Computed values

[LDA] Mg2ScSn (space group P4/mmm), under 2 GPa: DOS near EF (about ±0.2 eV) = 0.361 states/eV per atom, avg. Fermi velocity vF = 6.492 10⁵ m/s
[PBEsol] La3AlS (space group Pm-3m): DOS near EF (about ±0.2 eV) = 0.632 states/eV per atom, Voigt–Reuss–Hill shear modulus = 28.12 GPa, Young's modulus (Voigt–Reuss–Hill average) = 72.46 GPa, elastic stiffness c11 = 145.9 GPa, elastic stiffness c12 = 12.78 GPa, elastic stiffness c44 = 14.40 GPa